{"compound": "orthorhombic RuTa₃", "space_group": "Immm, #71", "method": "GGA-PBEsol", "volume [Å³ per atom]": 16.5}
{"compound": "rhombohedral CsRbBr₂", "space_group": "R3̄m, #166", "method": "r2SCAN meta-GGA", "volume [Å³ per atom]": 45.1}
{"compound": "rhombohedral SnPb₃Se₄", "space_group": "R3̄m, #166", "system": "biaxial ε_∥ = -1%, (0001) plane", "method": "GFN1-xTB (tight binding)", "volume [Å³ per atom]": 24.8}
{"compound": "trigonal PtSeTe", "space_group": "P3m1, #156", "method": "rVV10", "volume [Å³ per atom]": 23.9}
{"compound": "hexagonal MoTi₃N₄", "space_group": "P6̄m2, #187", "method": "LAK", "volume [Å³ per atom]": 10.1}
{"compound": "tetragonal NiTa", "space_group": "P4/nmm, #129", "method": "DFT-LDA", "volume [Å³ per atom]": 13.8}
{"compound": "tetragonal sodium bisulfide", "space_group": "I4mm, #107", "method": "DFT-LDA", "volume [Å³ per atom]": 17.1}
{"compound": "Ga5AlAs4Sb2", "space_group": "P3m1", "method": "PET-OMAD-S (machine-learned potential)", "volume [Å³ per atom]": 24.6}